First-principles data

| Compound | Symmetry | Method | Result |
|---|---|---|---|
| CsTeO2F | P2_1/c | r²SCAN+rVV10 | average volume per atom 21.5 Å³ per atom |
| Fe2VAl | P4/mmm | r²SCAN | shear modulus G 164 GPa; elastic modulus 401 GPa |
| Fe3Sn2Ge | P6/mmm | GGA-PBEsol | magnetization M 0.00 μ_B/atom |
| CaLaGaO4(110) surface | Pnma | r²SCAN | specific surface energy 1.34 J/m² |